Formula & System & Method & Remark & Net s spin on the atom (in its PAW sphere) [electrons] & Net p spin on the atom (in its PAW sphere) [electrons] & Net d spin on the atom (in its PAW sphere) [electrons] \\
\hline
amorphous InGaZnO4 & In atom (neighbours O at 2.09, 2.13, 2.17 and 2.20 Å; nearest metal In at 3.14 Å; 2.19 Å from the defect) with the most spin in its sphere at an O vacancy (charge +1; the missing O was bonded to 2 In, 1 Ga and 1 Zn; nearest metals In at 2.1 Å, In at 2.2 Å, Ga at 2.4 Å, Zn at 2.5 Å and In at 3.2 Å) & LAK on r2SCAN geometries & a learned potential made the glass; this form is never the stable one in HSE06 & 0.086 & 0.054 & 0.007 \\